When AlGaAs2 (112) [zincblende (110)]/InBr (110) is calculated with r2SCAN+rVV10, the work of separation (WoS) is 0.667 J/m^2, the minimum distance across the interface d_min is 2.40 angstrom and the interface dipole is 0.236 eV. We ran r2SCAN+rVV10 on Im-3m Mo(100) on P63/mmc Ru(0001) and found that its work of separation (WoS) is 5.12 J/m^2, its minimum distance across the interface d_min is 2.49 angstrom and its ΔΦ (Mo relative to Ru) is -1.26 eV. We ran r2SCAN+rVV10 on Si2CN4 (100)/ZnO2H2 (001) and found that its work of separation (WoS) is 1.60 J/m^2, its minimum distance across the interface d_min is 1.64 angstrom and its interface dipole is 0.365 eV. When TaVO5 (010)/hexagonal MoTe2 (0001) is calculated with r2SCAN+rVV10, the work of separation (WoS) is 0.240 J/m^2, the minimum distance across the interface d_min is 3.14 angstrom and the interface dipole is 1.28 eV.